According to r²SCAN, orthorhombic TiTaGeSi<sub>3</sub> (C222) (-4.5% equibiaxial strain in (010)) has a distance from titanium to the furthest atom in its first coordination sphere of 3.208 Å and a (010) out-of-plane strain of 2.217 %.
According to PBE, KLaTi2O6 (Amm2) (+2% uniaxial strain along [001]) has a distance from titanium to the furthest atom in its first coordination sphere of 2.151 Å and a ⟨ε<sub>⊥</sub>⟩ of -0.247 %.
At the PBEsol level, TiMoGe2Si2 (C2) (+2.4% biaxial strain in the (100) plane) shows a distance from titanium to the furthest atom in its first coordination sphere of 3.342 Å and a (100) out-of-plane strain of -1.173 %.
At the PBE level, monoclinic ZrTi<sub>3</sub>N<sub>4</sub> (C2/m) (+3% equibiaxial strain in (010)) shows a distance from titanium to the furthest atom in its first coordination sphere of 2.358 Å and a (010) out-of-plane strain of -1.804 %.
At the PBEsol level, orthorhombic Hf<sub>2</sub>TiNb<sub>2</sub>N<sub>5</sub> (Immm) (+0.75% equibiaxial strain in (010)) shows a distance from titanium to the furthest atom in its first coordination sphere of 2.192 Å and a (010) out-of-plane strain of -0.246 %.
At the PBE level, C54 TiSi<sub>2</sub> (Fddd) (-2.4% equibiaxial strain in (001)) shows a distance from titanium to the furthest atom in its first coordination sphere of 2.722 Å and a (001) out-of-plane strain of 0.656 %.
At the PBEsol level, orthorhombic TiVO<sub>4</sub> (Cmmm) (+1% equibiaxial strain in (010)) shows a distance from titanium to the furthest atom in its first coordination sphere of 1.992 Å and a (010) out-of-plane strain of -0.373 %.
According to PBEsol, monoclinic NbTi<sub>3</sub>O<sub>8</sub> (C2/m) (-3% equibiaxial strain in (001)) has a distance from titanium to the furthest atom in its first coordination sphere of 1.995 Å and a (001) out-of-plane strain of 3.652 %.